Simulation summary

| formula | symmetry | system | functional | remark | surface energy [J/m²] |
|---|---|---|---|---|---|
| Pd₃IrNi₄ | P4/mmm | (201) face | r2SCAN | - | 1.8 |
| LuAP (AlLuO₃) | - | (120) face | r2SCAN | - | 1.9 |
| Sn₄Be₅Cu₄Li₅NaSiS₂₀ | I4̄ | (121) face | r2SCAN | may be polar | 0.5 |
| Nb₂Cd₂O₇ | I4̄2d | (213) face | r2SCAN | - | 1.1 |
| Zr₆SiBr₈Cl₄ | P1̄ | (100) face | r2SCAN | - | 0.1 |
| α-AlF₃ | - | (011̄2) face | r2SCAN | may be polar | 2.7 |
| Ge₂TeSe | R3m | (112̄0) face | r2SCAN | - | 0.3 |
| GaMgCuSe₃ | Cc | (010) face | r2SCAN+rVV10 | - | 0.5 |